First-principles data

In at the Σ9 (221)[1-10] symmetric tilt grain boundary in fcc Cu, most stable site, one solute atom per 0.77 nm²; r2SCAN meta-GGA; shortest In-Cu distance from the solute: 2.46 angstrom; QTAIM charge of the In solute: 0.49 e; Voronoi atomic volume of segregated In: 14.2 Å^3
indium at the coincidence-lattice interface of copper (111) with the titanium-terminated (111) face of TiN, optimal segregation site, A = 0.66 nm² per solute, coincidence lattice of 4:3 surface meshes, azimuthal rotation 30°, TiN strained by -2.4% and -2.4%; r2SCAN meta-GGA (remark: an idealized interface, with no sites tried inside the TiN); shortest In-Cu distance from the solute: 2.51 angstrom; shortest In-Ti distance from the solute: 2.85 angstrom; QTAIM charge of the In solute: -0.11 e; local magnetic moment of the In solute from Hirshfeld analysis: 0.00 Bohr magnetons; Voronoi atomic volume of segregated In: 13.5 Å^3